Computed values

According to MACE-MPA-0 (machine-learned potential), HfTi3V2Ta4C10 [Pm] has a polycrystalline shear wave velocity of 4.543 km/s and a Debye characteristic temperature from elastic data of 681.9 K.
At the r2SCAN meta-GGA level, SnSi5 [Cmc21] shows a DOS within ~0.4 eV of E_F of 0.047 states/eV per atom.
According to r2SCAN meta-GGA, an In-for-Sn substitution (InSn) in SrBi2SnO6 [R3] (1 in 4) has a computed largest gap near E_F of 3.049 eV and a computed HOMO-LUMO gap of 0.000 eV.
According to mBEEF, Sc12SbAsSe10 [C2/m] (remark: doubtful: it includes the strain energy of another functional's geometry) has a formation energy of -1.6 eV/atom.
At the r2SCAN meta-GGA level, a Pt-for-Sc substitution (PtSc) in Sc2C [P-3m1] (1 in 18) shows a DOS within ~0.4 eV of E_F of 0.600 states/eV per atom.
At the DFT (PBEsol) level, a Ti-for-In substitution (TiIn) (site 7 of 7) in In7NP3As3 [Imm2] (1 in 14) (remark: doubtful) shows a total spin magnetic moment of the cell of 0.349 μ_B and a largest on-site spin moment of 0.231 μ_B.
According to r2SCAN meta-GGA, the (100) surface of TiRhPtAu [I-4m2] (9.9 Å film) has a computed band gap of 0.0 eV.
At the HISS level, a neutral W vacancy (16-fold site) in V9W4 [R-3m] (52-atom cell) shows a DOS within ~0.4 eV of E_F of 0.499 states/eV per atom.